First-principles data

* hydroxylated (0001) surface of hexagonal La2O3 with 10.0 OH groups per nm², O atom (in CHO2; bonded to C, and to La of the surface; accepting an H bond from O) of the adsorbed product of the step OH* + HCOOH → O2CH* + H2O, 0.83 nm⁻² coverage: r²SCAN ΔSCF on r²SCAN+rVV10 geometries (remark: its lab check passed, but had no case like this; one of several forms of this termination; the surface is metastable, as it has a lower form; the substrate's O line converged slowly; the product may have lower forms) initial-state part of the O 1s shift (relative to the substrate's own line) 2.22 eV